DFT results

1. HfGe in Pnma, orthorhombic, dilute Rh dopant: r2SCAN E$_{sol}$(Rh) -0.41 eV, E$_{sol}$(Rh) at the solubility limit 1.01 eV, V(cell with one Rh solute) − V(pristine cell) 2.5 Å^3, binding energy E$_b$ of the Rh–vacancy pair 0.18 eV